Simulation summary

Cs6Au2HCl3 (space group C2/m, no. 12)
functional: r2SCAN+rVV10
calculated energy gap: 2.7 eV

MgBi2 (space group C2/m, no. 12)
functional: r2SCAN+rVV10
calculated band gap including spin-orbit coupling: 0.00 eV

Zr2FeNiSb2 (space group I-42d)
functional: DFT (r2SCAN)
average partial charge on zirconium by Bader partitioning: 1.49 e
average partial charge on iron by Bader partitioning: -0.81 e
average partial charge on nickel by Bader partitioning: -0.89 e
average partial charge on antimony by Bader partitioning: -0.64 e

K2TeBr6 (space group P4/mnc)
functional: r2SCAN + spin-orbit coupling
valence-band spin-splitting energy: 0.00 meV
k-linear spin-splitting coefficient of the valence band: 0.00 eV Å
SOC-induced conduction-band spin splitting: 0.00 meV
conduction band spin splitting parameter αc: 0.00 eV Å

C12H15NO4 (space group P-1)
functional: r2SCAN+rVV10
formation energy: -0.2 eV atom⁻¹

Cs2HfF6 (space group P-3m1, no. 164)
functional: r2SCAN shifted to the HSE06 gap
ordinary refractive index at 589 nm: 1.52
nc(589 nm): 1.51

CsLiUS3 (space group Cmcm, no. 63)
functional: r2SCAN+rVV10 shifted to the HSE06 gap
refractive index extrapolated to infinite wavelength: 2.11
ε_inf: 4.47
refractive index at a wavelength of 589 nm: 2.21
long-wavelength Δn: 0.178
Δn(589 nm): 0.241
lowest photon energy with direct absorption coefficient α_dir ≥ 1 μm⁻¹: 2.84 eV

Cs4KReO6 (space group C2/m, no. 12)
functional: DFT (r2SCAN)
NN Re–O separation: 1.90 Å
NN K–O separation: 2.68 Å
NN Cs–O separation: 2.83 Å

La8SiP3Cl4 (space group R-3m)
functional: r2SCAN+rVV10
R(450 nm): 19 %
R(550 nm): 19 %
R(633 nm): 26 %
R(650 nm): 30 %

NaAgZrCl6 (space group P-31c, no. 163)
functional: r2SCAN+rVV10
cell volume per atom: 25 Å^3/atom

Li5NiMn2O8 (space group C2/m, no. 12)
functional: hybrid DFT (HSE06)
calculated energy gap: 2.7 eV

Ba3Pt2Ga9 (space group Immm)
functional: DFT (r2SCAN)
interband ε2 at 0.5 eV: 52
interband ε2 at 0.75 eV: 36
interband ε2 at 1 eV: 31
interband ε2 at 1.25 eV: 27
interband ε2 at 1.5 eV: 27
interband ε2 at 2 eV: 21